First-principles data

TiNi2Si6 [P-3m1] by vdW-DF (remark: doubtful: it includes the strain energy of another functional's geometry) => formation enthalpy -0.10 eV per atom
Ba2SrAu [P4/mmm] by GGA-PBEsol => N(E) within ~0.4 eV of EF 1.025 states/eV per atom